Calculated properties

NbP (110) surface (I4_1md), t_film = 5.9 Å
functional: PET-MAD-S 1.6 (machine-learned potential)
surface energy σ: 2.19 J m⁻²

WC-type NbN (11-20) surface, t_film = 8.9 Å
functional: PBE
surface energy σ: 2.86 J m⁻²

CdLi3 (110) surface (Fm-3m), t_film = 7.0 Å
functional: PBEsol
surface energy σ: 0.68 J m⁻²

VLiOS (11-20) surface (R3m), t_film = 8.9 Å
functional: PBEsol
remark: doubtful: the cells may differ in a second way, such as a distortion that only some of them made, so their differences needn't come from the stated change
surface energy σ: 0.32 J m⁻²

hcp Ru (11-20) surface (P6_3/mmc), t_film = 6.8 Å
functional: PBE
surface energy σ: 3.35 J m⁻²

orthorhombic MgGeN2 (Pna21), (100) surface, 13.8 Å film
functional: PW91
remark: doubtful: it includes the strain energy of another functional's geometry
surface energy σ: 1.73 J m⁻²

Ta2NbC3 (C2/m), (100) surface, 6.7 Å film
functional: PW91
remark: doubtful: it includes the strain energy of another functional's geometry
surface energy σ: 1.59 J m⁻²

CoIrGeSi (100) surface (P2_1), t_film = 18.4 Å
functional: LDA
remark: doubtful: it includes the strain energy of another functional's geometry
surface energy σ: 2.02 J m⁻²

BiTlSeTe (11-20) surface (R3m), t_film = 8.7 Å
functional: PBE
surface energy σ: 0.26 J m⁻²

NbTiZr2N4 (010) surface (C2/m), t_film = 4.7 Å
functional: r²SCAN
remark: doubtful: it includes the strain energy of another functional's geometry
surface energy σ: 2.76 J m⁻²

PtTe (11-20) surface (R-3m), t_film = 5.9 Å
functional: PBE
surface energy σ: 0.88 J m⁻²

low-cristobalite GaPO4 (110) surface, t_film = 9.9 Å
functional: PBE
remark: doubtful: it includes the strain energy of another functional's geometry
surface energy σ: 0.60 J m⁻²